Computed values

monoclinic ZrO2, Sr_Zr–Nb_Zr, ground-state configuration in each charge state
functional: HSE
remark: the supercell may bias an open shell's anisotropy; not checked against measurements
E_f(strained) − E_f(unstrained) for q = -2 at E_F = E_VBM, hydrostatic ΔV/V_0 = -1.5%: 203 meV
E_f(strained) − E_f(unstrained) for q = -2 at E_F = E_VBM, hydrostatic ΔV/V_0 = +1.5%: -190 meV
E_form(ε_biax = +2%) − E_form(ε_biax = 0), (001) plane, q = -2, E_F = E_V: -530 meV
change in defect formation energy at -1% strain under uniaxial stress along [100], charge state -2, Fermi level at the VBM: 132 meV
change in defect formation energy at +1% strain under uniaxial stress along [100], charge state -2, Fermi level at the VBM: -138 meV